First-principles data

DFT-PBEsol gives the (111) surface plane of diamond cubic silicon (9.5 Å slab, dangling bonds saturated with H) a CBM depth below vacuum of 3.79 eV.